Task: estimate the r2SCAN meta-GGA result for the (010) surface of β-WB (space group Cmcm).
Answer: surface energy 2.6 J/m²

Q: What does r2SCAN+rVV10 give for the (210) surface of KNaMg2F6 (space group Fm-3m)?
A: The surface energy is 1.0 J/m².

Task: estimate the r2SCAN+rVV10 result for the (101) facet of sodium magnesium bismuth selenide (NaMg₂BiSe) (space group P2₁/c, monoclinic).
Answer: surface energy 0.5 J/m²

Task: estimate the r2SCAN meta-GGA result for the Ga₂La₂PbBaO₈(001) surface (space group P2₁, monoclinic).
Answer: surface energy 0.9 J/m²